Relaxed structures from a DFT study of the gas-phase abstraction Ni(tmeda)Cl2 + OH → Ni(CH3N(CH2)CH2CH2N(CH3)CH3)Cl2 + H2O; tmeda: tetramethylethylenediamine

They can include metastable forms and fragments. Learned potentials proposed many of the starting structures.

The products' complex (6 C, 2 Cl, 17 H, 2 N, 1 Ni and 1 O atoms, doublet), relaxed in ωB97X-D3(BJ):
29
pbc="F F F"
Ni 0.769 -0.053 0.872
C -1.614 -1.77 1.311
H -1.158 -2.595 0.747
H -2.712 -1.874 1.333
H -1.212 -1.786 2.33
N -1.245 -0.501 0.675
C -0.972 0.622 1.425
H 1.666 -0.223 3.132
H -1.037 0.512 2.508
H -1.228 1.592 0.998
C -1.644 -0.322 -0.737
H -2.252 0.592 -0.81
H -2.287 -1.165 -1.022
C -0.432 -0.269 -1.669
H -0.762 0.022 -2.685
H 0.024 -1.267 -1.717
N 0.59 0.644 -1.144
C 0.214 2.058 -1.281
H -0.79 2.245 -0.88
H 0.219 2.362 -2.343
H 0.931 2.667 -0.715
C 1.888 0.442 -1.815
H 2.194 -0.604 -1.709
H 1.818 0.717 -2.884
H 2.635 1.075 -1.318
Cl 2.147 1.56 1.605
Cl 1.707 -2.116 0.3
O 1.013 -0.923 2.951
H 1.531 -1.643 2.542
